Simulation summary

When the (11$\bar{2}$0) surface of BeSiP$_2$ [R3m] (slab thickness = 9.0 Å) is calculated with PBE+D3, the electron affinity is 5.09 eV.
We ran PBE on Zn-site Ga (Ga$_\text{Zn}$) in NiZnSe$_2$ [R$\bar{3}$m] (-1.6% biaxial strain in the (0001) plane (cubic {111}), 1 in 7 substituted) and found that its lattice constant a is 3.573 Å, its lattice constant c is 18.66 Å, its mean distance from the doped site to its 6 nearest neighbours is 2.729 Å and its change in volume per atom is 0.504 %.
We ran PBEsol on Zn$_5$CdSe$_3$Te$_3$ [P31m] and found that its bulk modulus is 54 GPa.
When neutral Li in an interstitial position (Li$_\text{i}$) in Sc$_3$In$_2$N$_5$ [C2/m] (vs. pure elements, 30 atoms/cell) is calculated with MACE-MPA-0+D3(BJ) (machine-learned potential), the formation energy is 1.88 eV.
We ran PBEsol on the (1 1 0) surface of HfCu [Pm$\bar{3}$m] (slab thickness = 4.5 Å) and found that its work function is 3.98 eV.
When the (1 1 0) surface of WMo$_3$ [P4/mmm] (slab thickness = 9.0 Å) is calculated with revPBE (remark: doubtful: it includes the strain energy of another functional's geometry), the surface energy is 2.82 J/m².
When N-site S (S$_\text{N}$) in a sheet of BN (sublattice concentration 1/16) is calculated with MACE-MPA-0 (machine-learned potential), the substitution energy is 3.35 eV.
We ran PBE on Si$_2$GeC [P$\bar{4}$m2] and found that its volume is 15.3 Å³ per atom.
When the (1 0 0) surface of LaIrSi$_3$ [I4mm] (slab thickness = 6.4 Å) is calculated with PBEsol, the work function is 4.07 eV.
When the (11$\bar{2}$0) surface of wurtzite InAs [P6$_3$mc] (slab thickness = 6.5 Å) is calculated with PBE+D3(BJ), the ionization potential is 5.11 eV. Experimentally, InAs (F-43m) has an ionisation energy of 5.42 eV.
When the (1 1 0) surface of α-Th (slab thickness = 8.8 Å) is calculated with PBEsol, the work function is 3.01 eV. When Th (Fm-3m) is measured, the work function is 3.4 eV (Richardson-Dushman fit, thermionic emission).
When Ti-site In (In$_\text{Ti}$) in Sr$_2$HfTiO$_6$ [I4/m] (sublattice concentration 1/4) is calculated with WC (remark: doubtful: the moment doesn't fit the electron count, so bands are partly filled on this k-mesh), the net spin moment of the cell is 0.726 μB and the largest spin moment on one atom is 0.073 μB.
When P-site Te (Te$_\text{P}$) (site 2 of 3) in Al$_4$P$_3$As [R3m] (sublattice concentration 1/12) is calculated with MACE-MPA-0 (machine-learned potential), the substitution energy is 0.89 eV.
We ran PBE on the (11$\bar{2}$0) surface of alpha-Ta$_2$C (slab thickness = 4.6 Å) and found that its density of states within about 0.2 eV of the Fermi level is 0.778 states/eV per atom.
We ran r2SCAN on the (1 0 0) surface of Cr$_2$Tl [I4/mmm] (slab thickness = 4.5 Å) (remark: doubtful) and found that its density of states within about 0.2 eV of the Fermi level is 0.676 states/eV per atom.
When S-site Br (Br$_\text{S}$) (site 1 of 2) in 4H-SnS$_2$ (sublattice concentration 1/16) is calculated with PBE+D3(BJ), the lattice constant a is 3.690 Å, the lattice constant c is 11.76 Å, the mean distance from the doped site to its 3 nearest neighbours is 2.864 Å and the change in volume per atom is 2.321 %.